Computed values

When an O atom (bonded to 2 In, 1 Ga and 1 Zn; 2.57 Å from the defect) at an O vacancy holding one H (charge +1; as H on metal; the missing O was bonded to 1 In, 1 Ga and 2 Zn; nearest metals Zn at 1.7 Å, Zn at 1.9 Å, Ga at 2.2 Å, In at 2.5 Å and Zn at 3.1 Å) in a-InGaZnO4 (low density, 4.75 g/cc) is calculated with r2SCAN (remark: not checked against measurements; a learned potential made the glass; without the cell's charged background, about 0.2 eV higher per unit of positive charge; with the core hole its sign may differ), the initial-state ΔBE(O 1s) vs. the O mean in the defect-free film is -0.15 eV and the O 1s binding energy shift in the initial-state approximation, relative to the same atom without the defect is 0.10 eV.